Computed values

With GGA-PBE, we obtain for alpha-HFeO<sub>2</sub> (↑↓↑↓ spin stacking of (010) planes) a calculated density of 4.198 g/cc and a mean nearest-neighbour distance of 1.433 Å. As measured, HFeO2 (goethite (α), Pnma) has a density of 4.27 g/cm³.

With PBE+D3(BJ), we obtain for SnGeAs<sub>2</sub> [#156] a calculated density of 4.826 g/cc, a mean nearest-neighbour distance of 2.525 Å, a cell length a of 3.934 Å, a c of 8.758 Å and a mean Sn-site bond distance (CN = 3) of 2.675 Å.

Calculations on NaCl-type SnSe with GGA-PBEsol yield a calculated density of 6.272 g/cc, a mean nearest-neighbour distance of 2.969 Å, a cell length a of 5.938 Å and a mean Se-site bond distance (CN = 6) of 2.969 Å. In experiments on SnSe (Fm-3m), a = 6.02 Å (cF8). In experiments on SnSe (orthorhombic, Pnma), the density is 6.179 g/cm³ (300 K).

Calculations on ZnCdSeTe [Pmm2] with GGA-PBE yield a calculated density of 5.391 g/cc, a mean nearest-neighbour distance of 2.612 Å, a cell length a of 4.341 Å, a b of 4.389 Å, a c of 6.214 Å and a mean Zn-site bond distance (CN = 4) of 2.604 Å.

Calculations on FeGa<sub>4</sub> [#229] with GGA-PBE (remark: doubtful) yield a calculated density of 6.463 g/cc, a mean nearest-neighbour distance of 2.408 Å, a cell length a of 5.561 Å and a mean Fe-site bond distance (CN = 8) of 2.408 Å.

With GGA-PBE, we obtain for NiMo [#221] a calculated density of 9.599 g/cc, a mean nearest-neighbour distance of 2.590 Å, a cell length a of 2.991 Å and a mean Mo-site bond distance (CN = 8) of 2.590 Å.

Calculations on HfZr2Se6 [Immm] with DFT-LDA yield a calculated density of 6.998 g/cc, a mean nearest-neighbour distance of 2.732 Å, a cell length a of 4.095 Å, a b of 6.588 Å, a c of 14.68 Å and a mean Se-site bond distance (CN = 4) of 2.797 Å.

Calculations on MgIn<sub>2</sub>Se<sub>4</sub> [#227] with PBE+D3(BJ) yield a calculated density of 5.239 g/cc, a mean nearest-neighbour distance of 2.627 Å, a cell length a of 11.30 Å and a smallest separation between any indium atom and another atom of 2.754 Å.

Calculations on Y<sub>2</sub>LuScO<sub>6</sub> [#156] (10% unlike-species pairs, P3m1 ordering) with GGA-PBE yield a calculated density of 6.363 g/cc, a mean nearest-neighbour distance of 2.215 Å, a cell length a of 3.584 Å and a c of 23.16 Å.

Calculations on MnFe<sub>3</sub> [#187] with DFT-LDA yield a calculated density of 9.568 g/cc, a mean nearest-neighbour distance of 2.363 Å, a cell length a of 2.415 Å, a c of 7.646 Å and a smallest separation between any iron atom and another atom of 2.360 Å.

Calculations on ZrSiO<sub>4</sub> [#5] with GGA-PBE yield a calculated density of 2.139 g/cc, a mean nearest-neighbour distance of 1.712 Å, a cell length a of 5.876 Å, a b of 10.18 Å, a c of 9.520 Å and a conventional-cell β of 90.00 °. As measured, ZrSiO4 (zircon, I41/amd) has a density of 4.6 g/cm³ (298 K).

With GGA-PBE, we obtain for LiAlO<sub>2</sub> [#160] a calculated density of 3.033 g/cc, a mean nearest-neighbour distance of 1.895 Å, a cell length a of 2.841 Å, a c of 15.49 Å and a smallest separation between any aluminum atom and another atom of 1.882 Å. In experiments on LiAlO2 (γ-NaAlO2 type, P41212), the density is 2.56 g/cm³.